Computed values

r2SCAN+U gives SrCoAsO6 (space group P312) a computed minimum direct energy gap of 1.07 eV.

HSE06 predicts that monoclinic KPS4Sn (space group No. 14) has a computed minimum direct energy gap of 2.57 eV, a computed electronic band gap E_g with SOC included of 2.54 eV and a computed smallest direct gap including spin–orbit coupling (SOC) of 2.55 eV.

HSE06 gives CsBa2PuO6 (space group P21/c) a computed minimum direct energy gap of 3.30 eV.

HSE06 gives Rb2K5O2Br3 (space group I4/mmm) a computed minimum direct energy gap of 2.15 eV and a computed electronic band gap E_g with SOC included of 2.15 eV.

GW (G0W0@HSE06) predicts that tetragonal LaOSbZn (space group No. 129) has a computed minimum direct energy gap of 0.89 eV, a QP weight at the VBM of 0.80 and a Z(CBM) of 0.80.

HSE06 predicts that rhombohedral H6Rb4Ru (space group No. 167) has a computed minimum direct energy gap of 1.66 eV and a computed electronic band gap E_g with SOC included of 1.61 eV.

HSE06 predicts that monoclinic BaF8Np2 (space group No. 12) has a computed minimum direct energy gap of 3.85 eV.

HSE06 gives monoclinic Br6CsIn3Tl2 (space group No. 12) a computed minimum direct energy gap of 2.59 eV, a computed electronic band gap E_g with SOC included of 2.39 eV and a computed smallest direct gap including spin–orbit coupling (SOC) of 2.51 eV.

HSE06 gives monoclinic CuNSr (space group No. 15) a computed minimum direct energy gap of 1.37 eV and a computed electronic band gap E_g with SOC included of 1.36 eV.

HSE06 predicts that rhombohedral C3H12BN (space group No. 160) has a computed minimum direct energy gap of 8.09 eV and a computed electronic band gap E_g with SOC included of 7.99 eV.

HSE06 predicts that tetragonal N4PTbZn2 (space group No. 121) (remark: 4f levels left out) has a computed minimum direct energy gap of 4.11 eV.

HSE06 gives triclinic C8H12Cl4FeN6 (space group No. 2) a computed minimum direct energy gap of 1.80 eV.